Simulation summary

Li3In17N18 (space group Cm), interstitial copper atom | r2SCAN meta-GGA | excess volume of the cell with one added Cu atom over the pristine cell 15.5 Å³ | net spin moment change of the simulation cell after inserting one copper atom 0.00 μ_B
HfAs2O7 (space group P-1) | r2SCAN meta-GGA | ΔEf -2.1 eV per atom